Simulation summary

hydroxylated (-111) surface of monoclinic ZrO2, with 4.5 bridging OH groups per nm², Mo(C6H6)2 adsorbed, 1.33 nm² periodic slab model; r²SCAN+rVV10; nearest-neighbor distance from the molecule's C to surface Zr: 2.95 Å; q_Bader of the adsorbed molecule: 0.02 e